Computed values

| Compound | System | Functional | Remark | Result |
|---|---|---|---|---|
| Zn(C₅H₁₄N₂)Cl₂ in the solid state (where C₅H₁₄N₂ has the SMILES string CN(C)CCCN) | molecular crystal, space group P21/c, 8 formula units per primitive cell | PBE0-D4//rev-vdW-DF2 | the same calculation in rev-vdW-DF2 missed its lab check on differences between like compounds | vibrationless sublimation energy Δ_subE at 0 K 142.1 kJ mol⁻¹; molar enthalpy of sublimation at T = 298 K, taken as the electronic sublimation energy minus 2RT 137.1 kJ mol⁻¹; change in D4 dispersion energy on sublimation (static, gas minus crystal) 78.3 kJ mol⁻¹ |
| solid Hf(C5Me5)(BH4)3 | molecular crystal, space group P-1, 2 formula units per primitive cell, hypothetical packing copied from the Zr analogue | PBE0-D4//rev-vdW-DF2 | the same calculation in rev-vdW-DF2 missed its lab check on differences between like compounds | vibrationless sublimation energy Δ_subE at 0 K 88.9 kJ mol⁻¹; molar enthalpy of sublimation at T = 298 K, taken as the electronic sublimation energy minus 2RT 83.9 kJ mol⁻¹; change in D4 dispersion energy on sublimation (static, gas minus crystal) 91.0 kJ mol⁻¹ |
| solid Zr(C8H11)2Cl2 (C8H11 has SMILES Cc1c[c-](C)cc1C) | molecular crystal, space group C2/c, 2 formula units per primitive cell | PBE0-D4//rev-vdW-DF2 | the same calculation in rev-vdW-DF2 missed its lab check on differences between like compounds | vibrationless sublimation energy Δ_subE at 0 K 115.9 kJ mol⁻¹; molar enthalpy of sublimation at T = 298 K, taken as the electronic sublimation energy minus 2RT 111.0 kJ mol⁻¹; change in D4 dispersion energy on sublimation (static, gas minus crystal) 118.2 kJ mol⁻¹ |
| sublimation 1/2 Sb2Cl10(s) → Cl5Sb(g) (SMILES [Cl][Sb-]1([Cl])([Cl])([Cl])[Cl+][Sb-]([Cl])([Cl])([Cl])([Cl])[Cl+]1) | molecular crystal, space group P21/c, 4 formula units per primitive cell | r2SCAN+rVV10//rev-vdW-DF2 | the same calculation in rev-vdW-DF2 missed its lab check on differences between like compounds | vibrationless sublimation energy Δ_subE at 0 K 78.2 kJ mol⁻¹; molar sublimation enthalpy Δ_subH_m(298 K) 73.3 kJ mol⁻¹ |
| solid C8H24O12Si8 (SMILES C[Si]12O[Si]3(C)O[Si]4(C)O[Si](C)(O1)O[Si]1(C)O[Si](C)(O2)O[Si](C)(O3)O[Si](C)(O4)O1) | molecular crystal, space group R-3, 1 formula unit per primitive cell | r2SCAN-D4//rev-vdW-DF2 | the same calculation in rev-vdW-DF2 missed its lab check on differences between like compounds | vibrationless sublimation energy Δ_subE at 0 K 147.4 kJ mol⁻¹; molar sublimation enthalpy Δ_subH_m(298 K) 144.7 kJ mol⁻¹; change in D4 dispersion energy on sublimation (static, gas minus crystal) 103.2 kJ mol⁻¹ |
| solid Zn(C10H20N3S2)2 (C10H20N3S2 has SMILES CCN(CC)C(=S)N=C([S-])N(CC)CC) | molecular crystal, space group P21/c, 4 formula units per primitive cell | r2SCAN-D4//rev-vdW-DF2 | the same calculation in rev-vdW-DF2 missed its lab check on differences between like compounds | vibrationless sublimation energy Δ_subE at 0 K 182.1 kJ mol⁻¹; molar enthalpy of sublimation at T = 298 K, taken as the electronic sublimation energy minus 2RT 177.1 kJ mol⁻¹; change in D4 dispersion energy on sublimation (static, gas minus crystal) 110.9 kJ mol⁻¹ |
| solid HgBr2 | molecular crystal, space group Cmc21, 2 formula units per primitive cell | r2SCAN-D4//rev-vdW-DF2 | the same calculation in rev-vdW-DF2 missed its lab check on differences between like compounds | vibrationless sublimation energy Δ_subE at 0 K 81.5 kJ mol⁻¹; molar sublimation enthalpy Δ_subH_m(298 K) 77.9 kJ mol⁻¹; change in D4 dispersion energy on sublimation (static, gas minus crystal) 26.6 kJ mol⁻¹ |
| solid Ga(C5H10NOS)3 (C5H10NOS has SMILES CCN(CC)C(=O)[S-]) | molecular crystal, space group P-1, 2 formula units per primitive cell, hypothetical packing copied from the In analogue | PBE0-D4//rev-vdW-DF2 | the same calculation in rev-vdW-DF2 missed its lab check on differences between like compounds | vibrationless sublimation energy Δ_subE at 0 K 158.0 kJ mol⁻¹; molar enthalpy of sublimation at T = 298 K, taken as the electronic sublimation energy minus 2RT 153.0 kJ mol⁻¹; change in D4 dispersion energy on sublimation (static, gas minus crystal) 169.4 kJ mol⁻¹ |
| solid Ga(PEt3)Cl3 | molecular crystal, space group P21/c, 4 formula units per primitive cell | r2SCAN-D4//rev-vdW-DF2 | the same calculation in rev-vdW-DF2 missed its lab check on differences between like compounds | vibrationless sublimation energy Δ_subE at 0 K 116.0 kJ mol⁻¹; molar enthalpy of sublimation at T = 298 K, taken as the electronic sublimation energy minus 2RT 111.1 kJ mol⁻¹; change in D4 dispersion energy on sublimation (static, gas minus crystal) 52.9 kJ mol⁻¹ |
| solid Sn(C6H6NSe)(Me)2Cl (C6H6NSe has SMILES Cc1cccnc1[Se-]) | molecular crystal, space group P21/c, 4 formula units per primitive cell | r2SCAN+rVV10//rev-vdW-DF2 | the same calculation in rev-vdW-DF2 missed its lab check on differences between like compounds | vibrationless sublimation energy Δ_subE at 0 K 113.1 kJ mol⁻¹; molar enthalpy of sublimation at T = 298 K, taken as the electronic sublimation energy minus 2RT 108.2 kJ mol⁻¹ |
| sublimation Ga2(C7H13N2)2(Me)4(s) → Ga2(C7H13N2)2(Me)4(g) (C7H13N2 has SMILES CC(C)[N-]C1=NCCC1) | molecular crystal, space group P21/c, 2 formula units per primitive cell, hypothetical packing copied from the Al analogue | PBE0-D4//rev-vdW-DF2 | the same calculation in rev-vdW-DF2 missed its lab check on differences between like compounds | vibrationless sublimation energy Δ_subE at 0 K 125.8 kJ mol⁻¹; molar sublimation enthalpy Δ_subH_m(298 K) 120.2 kJ mol⁻¹; change in D4 dispersion energy on sublimation (static, gas minus crystal) 138.9 kJ mol⁻¹ |
| the sublimation 1/2 Ga2(NHtBu)2Cl4(s) → GaC4Cl2H10N(g) | molecular crystal, space group P21/c, 2 formula units per primitive cell | r2SCAN+rVV10//rev-vdW-DF2 | the same calculation in rev-vdW-DF2 missed its lab check on differences between like compounds | vibrationless sublimation energy Δ_subE at 0 K 191.3 kJ mol⁻¹; molar sublimation enthalpy Δ_subH_m(298 K) 184.6 kJ mol⁻¹ |